Within DFT-PBEsol, GaAuCr4C2(11-20) in P-6m2 (7.1 Å film) is found to have a density of electronic states g(E) within roughly 0.2 eV on either side of the Fermi level of 0.853 states/eV per atom, a spin polarization near E_F of 13.23 % and a maximum site-projected spin moment of 2.071 μ_B.
Within DFT-r2SCAN, Co2Fe2Mo in P-1 is found to have an avg. distance from Co to its 14 NNs of 2.678 angstrom.
PtBa(11-20) in P63/mmc (12.5 Å film) was studied in DFT-HSE06 (remark: doubtful: it includes the strain energy of another functional's geometry), where its surface energy γ equals 0.64 J/m2.
Sb at the Se position (site 5 of 6) in a sheet of ordered PtS0.5Se1.5 (5.56% Sb) was studied in DFT-HSE06, where its computed max. energy gap near E_F equals 1.643 eV and its computed E_LUMO − E_HOMO equals 0.000 eV.
Te at the Bi position in Bi2Sr3 in R-3 (16.7% Te) was studied in SCAN+rVV10, where its cell spin magnetic moment equals 0.978 μ_B and its maximum site-projected spin moment equals 0.024 μ_B.
Within PET-OMAD-S (machine-learned potential), Ir4PbGe3 in Pm is found to have a G_H of 47.66 GPa, an aggregate Young's modulus Y (VRH) of 129.4 GPa, a highest zone-center phonon frequency of the computed cell of 262.1 cm^-1, a ν_VRH of 0.357, a longitudinal wave speed c_L in a polycrystal of 3.806 km s⁻¹ and an isotropic aggregate V_S of 1.794 km s⁻¹.
Within SOGGA, Co at the Mn position in AlMnNb6 in Pm-3 (1 in 4) is found to have a density of electronic states g(E) within roughly 0.4 eV on either side of the Fermi level of 0.801 states/eV per atom.
Within r2SCAN+SOC, Ru3Nb5(110) in P4/mmm (4.5 Å film) is found to have a density of electronic states g(E) within roughly 0.2 eV on either side of the Fermi level of 1.156 states/eV per atom.